Simulation summary

| Formula | Case | Method | Remark | Result |
|---|---|---|---|---|
| amorphous In-Zn-O with In:Zn = 1:2 | O atom (bonded to 1 In and 3 Zn; 3.09 Å from the defect) at interstitial H (charge +1; as a hydroxyl; nearest metals Zn at 2.4 Å, Zn at 2.4 Å, Zn at 2.5 Å, Zn at 2.6 Å and In at 2.8 Å) | HSE06 on r²SCAN geometries | such values missed their lab check; a learned potential made the glass | ¹⁷O quadrupole coupling C_Q (eQV_zz/h) 3.44 MHz |
| β-ZrF4(100) decorated with a single ZrF4 unit | ligand transfer F* + AlCl(CH3)2 → Cl* + AlF(CH3)2, which hands Cl to the added Zr atom (originally bonded to 6 F; already with 1 Cl in place of as many F), lateral cell area of 1.54 nm² | RPBE//r²SCAN+rVV10 | r2SCAN+rVV10 missed its lab check on barriers; a lower path may exist | reaction barrier with respect to the adsorbed reactant 0.66 eV; TS energy relative to separated reactants 0.06 eV; reverse activation energy from the adsorbed products 0.55 eV |
| (100) LiF | ligand transfer F* + Hacac → acac* + HF, which hands acac to a top Li atom (originally bonded to 5 F), lateral cell area of 1.18 nm² | RPBE//r²SCAN+rVV10 | r2SCAN+rVV10 missed its lab check on barriers; a higher saddle may lie on the way; a lower path may exist; the barrier may be largely the molecule's release from another site; the saddle may be that of another motion | reaction barrier with respect to the adsorbed reactant 1.62 eV; TS energy relative to separated reactants 1.90 eV |
| Si(110), with one H on each top Si atom | etch step (*Si)(*SiH)2Si(NH2) + HCl(g) → (*Si)(*SiH)SiCl(NH2) + *SiH2 (HCl breaking the Si-Si chain bond), 1.25 nm² cell | transition-state theory on RPBE//r²SCAN+rVV10 | r2SCAN+rVV10 missed its lab check on barriers | log base 10 of the number of barrier crossings per second per open site from the gas at 25 °C and 1 Torr -25.9; log base 10 of the number of barrier crossings per second per open site from the gas at 250 °C and 1 Torr -13.6; log base 10 of the number of barrier crossings per second per open site from the gas at 600 °C and 1 Torr -7.0; common logarithm of the rate coefficient in s⁻¹ for crossing the barrier from the adsorbed state at 25 °C -17.7 |